DFT results

Compound & Symmetry & Case & Theory & Surface formation energy [J/m^2] \\
\hline
Ge2SeS & Pmc21 & (013) surface & r²SCAN+rVV10 & 0.4 \\
Tb3Se2 (01-18) & #166 & - & r²SCAN+rVV10 & 1.0 \\
ordered TiGe0.25Si1.75 (010) & #24 & - & r2SCAN & 1.9 \\
TmCoGe2 (001) & #63 & non-spin-polarized & r2SCAN & 1.2 \\
Mg15BeTe8S8 (20-3) & #5 & - & r2SCAN & 0.5 \\
Hf3CSb (021) & #63 & - & r2SCAN & 1.9 \\
HfTaV4 (111) & #216 & - & r2SCAN & 2.4 \\
sodium bismuth sulfide (NaBiS2) & #166 & (10-17) slab & r2SCAN & 0.4 \\
strontianite (SrCO3) & Pnma & (210) surface & r²SCAN+rVV10 & 0.7 \\
GdPdCu4 (111) & #216 & - & r2SCAN & 1.5 \\
Cu4Au3Al (011) & #71 & - & r2SCAN & 1.3 \\
SrTi2O5 (110) & #62 & - & r2SCAN & 0.9 \\
Gd2BiO2 (101) & #139 & - & r2SCAN & 0.8 \\
Ta2ZnGa5 (001) & #115 & - & r2SCAN & 1.5 \\
Mn5B3 (213) & #140 & - & r2SCAN & 2.5 \\
BiNiO3 & P-1 & (112) surface & r²SCAN+U+rVV10 & 1.1 \\